Calculations on Na3RbCs2As2 (R-3m) with HSE06 (remark: doubtful: the cell and its end members may not have kept one structure) yield an enthalpy of mixing ΔH_mix from the R-3m end members Cs3Na3As2 and Rb3Na3As2 of 14.68 meV/atom.